Computed values

MgHg4Te5 (space group I-4) / r2SCAN meta-GGA / mass per unit volume 6.94 g/cm³ / energy above the convex hull of competing phases 10 meV atom⁻¹ / E_coh 1.85 eV per atom
rhombohedral ordered GaSe0.5S0.5 (space group R3m) / r2SCAN+rVV10 / mass per unit volume 4.52 g/cm³ / energy above the convex hull of competing phases 11 meV atom⁻¹ / E_coh 3.66 eV per atom
hexagonal MnRhAs (space group P-62m) / r2SCAN meta-GGA / mass per unit volume 8.58 g/cm³ / energy above the convex hull of competing phases -19 meV atom⁻¹ / E_coh 4.36 eV per atom / total DOS at the Fermi energy 0.54 per eV per atom
1T-germanium ditelluride (space group P-3m1) / r2SCAN+rVV10 / mass per unit volume 6.40 g/cm³ / energy above the convex hull of competing phases 128 meV atom⁻¹ / E_coh 2.94 eV per atom / total DOS at the Fermi energy 0.61 per eV per atom
orthorhombic NiIrGe2 (space group Pmn2_1) / r2SCAN meta-GGA / mass per unit volume 11.27 g/cm³ / energy above the convex hull of competing phases -20 meV atom⁻¹ / E_coh 5.22 eV per atom / total DOS at the Fermi energy 0.16 per eV per atom
monoclinic La4GaI5 (space group C2/m) / r2SCAN+rVV10 / mass per unit volume 5.42 g/cm³ / energy above the convex hull of competing phases 11 meV atom⁻¹ / E_coh 4.15 eV per atom / total DOS at the Fermi energy 0.54 per eV per atom
SrCu (space group P63/mmc) / vdW-DF-cx / mass per unit volume 4.18 g/cm³ / energy above the convex hull of competing phases -28 meV atom⁻¹ / total DOS at the Fermi energy 0.53 per eV per atom
Ba3IrN3 (space group P63/m) / r2SCAN meta-GGA / mass per unit volume 6.72 g/cm³ / energy above the convex hull of competing phases 52 meV atom⁻¹ / E_coh 4.56 eV per atom / total DOS at the Fermi energy 0.30 per eV per atom